First-principles data

Formula	Space group	System	Method	Formation enthalpy [eV]
monoclinic Y2GeSiO7	Cm	neutral Si_Ge, vs. pure elements, 55 atoms/cell	DFT (PBEsol)	-3.53
tetragonal ordered Ti0.5Zr0.5N	P4/mmm	neutral v_Ti, vs. pure elements, 32 atoms/cell	MACE-MPA-0 (machine-learned potential)	2.52